## CoFe$_2$B$_2$ (P4/mbm), (201) surface
RPBE results
remark: on (201), S next to Co and Fe, H to Fe, at a higher saddle than the lowest, with the bond at 1.56 Å
DFT-RPBE transition state energy for dissociative chemisorption of H$_2$S: 0.07 eV